## MgAs2Te4 (R-3m), temperature: 300, bands: hse06, carriers: electrons, doping: 19
strained cells' levels (r2SCAN, without spin-orbit coupling) results
electron DP constant: 1.8 eV